- alpha-GaN, Be–F defect pair (Be_{Ga}–F_{i}), charge -1, spin 1/2, about Cs symmetry, nucleus: Ga with 4 N at 1.96 to 1.97 Å, 2.46 Å from the atom with the most spin: r2SCAN on HSE06 geometries quadrupole coupling eQVzz/h of ⁶⁹Ga 5.53 MHz, net spin on the atom (in its Voronoi cell) 0.002 electrons
- monoclinic Ga2O3, In–Zn defect pair (InGa–ZnGa), charge 0, spin 1/2, on the Ga site with 4 O at a mean 1.84 Å and the Ga site with 6 O at a mean 2.00 Å, about Cs symmetry, nucleus: Ga with 6 O at 1.88 to 2.10 Å, 4.35 Å from the atom with the most spin, mean of 2 alike: HSE (remark: the sign means little, as η is near 1) quadrupole coupling eQVzz/h of ⁶⁹Ga -17.4 MHz, field-gradient asymmetry η 0.95